When Rb2PdBi2 (Cmcm) is calculated with HSE06 hybrid DFT, the computed band gap is 0.83 eV.
We ran HSE06 hybrid DFT on GaFrHP₃O₁₀ (C2, #5) and found that its computed band gap is 6.76 eV.
When the silver ruthenium vanadium oxide AgRuVO₆ (C2/c, #15) is calculated with HSE06 hybrid DFT, the computed band gap is 1.04 eV.
When BaUO₆PF (P2₁/c, #14) is calculated with HSE06 hybrid DFT, the computed band gap is 4.27 eV.
When the indium gallium arsenide In₂GaAs₃ (I4̄m2, #119) is calculated with HSE06 hybrid DFT, the computed band gap is 0.59 eV.
When the cesium cerium fluoride Cs₃CeF₆ (Fm3̄m, #225) is calculated with GW (G0W0@r²SCAN), the computed band gap is 2.67 eV.
We ran r2SCAN meta-GGA on Mn2Pd5Si (Pbam) and found that its computed band gap is 0.00 eV.
When Ni2IrCu (Pmm2) is calculated with HSE06 hybrid DFT, the computed band gap is 0.00 eV.
When the calcium nickel protactinium oxide Ca₂NiPaO₆ (C2/m, #12) is calculated with HSE06 hybrid DFT, the computed band gap is 2.41 eV.
When Nb12MoAl3 (Pmmm) is calculated with r2SCAN meta-GGA, the computed band gap is 0.00 eV.
When Ba5Au2O2 (C2/m) is calculated with HSE06 hybrid DFT, the computed band gap is 0.00 eV.
We ran HSE06 hybrid DFT on Fe2HfGe (Fm-3m) and found that its computed band gap is 0.74 eV.
We ran HSE06 hybrid DFT on the cerium zirconium selenide CeZrSe₄ (C2/m, #12) and found that its computed band gap is 1.53 eV.
When CoMn3O8 (R-3m) is calculated with r²SCAN+U, the computed band gap is 1.59 eV.
We ran HSE06 hybrid DFT on the lithium thorium chloride Li₂ThCl₈ (C2/m, #12) and found that its computed band gap is 3.99 eV.
We ran HSE06 hybrid DFT on Ca₃Si₂As₄ (P2₁/c, #14) and found that its computed band gap is 1.43 eV.
When C₂H₈Cl₂CoN₄S₂ (Cc, #9) is calculated with HSE06 hybrid DFT, the computed band gap is 3.68 eV.
We ran r2SCAN meta-GGA on the yttrium palladium sulfide Y₆Pd₂S (P2₁/c, #14) and found that its computed band gap is 0.00 eV.
When MgPdAu2 (I-4m2) is calculated with HSE06 hybrid DFT, the computed band gap is 0.00 eV.
We ran HSE06 hybrid DFT on the nickel titanium tantalum oxide NiTiTaO₆ (P4₂nm, #102) and found that its computed band gap is 2.10 eV.
We ran r2SCAN meta-GGA on the Lu-V-Sn compound LuV₆Sn₆ (P6/mmm, #191) and found that its computed band gap is 0.00 eV.
When WMo2Se4S2 (P3m1) is calculated with HSE06 hybrid DFT, the computed band gap is 1.18 eV.
When the yttrium sulfide YS₂ (P2₁/c, #14) is calculated with HSE06 hybrid DFT, the computed band gap is 1.12 eV.
When the rhodium iridium germanide Rh₂IrGe₄ (C2/m, #12) is calculated with r2SCAN meta-GGA, the computed band gap is 0.00 eV.
We ran r²SCAN+rVV10 on CaGe₅Br₁₂ (C2/m, #12) and found that its computed band gap is 2.51 eV.
When RbRuS₂O₈ (C2/m, #12) is calculated with HSE06 hybrid DFT, the computed band gap is 2.41 eV.
When RbTl2NpCl8 (P2/m) is calculated with r²SCAN+rVV10, the computed band gap is 0.00 eV.
We ran HSE06 hybrid DFT on the rubidium titanium chloride RbTi₂Cl₆ (C2/m, #12) and found that its computed band gap is 0.99 eV.
When Mg₂P₂Se₆ (R3̄, #148) is calculated with HSE06 hybrid DFT, the computed band gap is 3.01 eV.
We ran HSE06 hybrid DFT on Pb2O(SO4) (C2/m) and found that its computed band gap is 4.30 eV.
When ScRbGeTe₃ (P2₁/m, #11) is calculated with HSE06 hybrid DFT, the computed band gap is 1.21 eV.
We ran HSE06 hybrid DFT on C₄H₅AgN₄S₂ (P1̄, #2) and found that its computed band gap is 4.13 eV.